Q: What does PBEsol give for Ni substituting for Si in SrMg2Ir4Si4 in I-42m (1 in 12)?
A: The electronic DOS in a window of about ±0.4 eV centered on the Fermi energy is 0.412 states/eV per atom.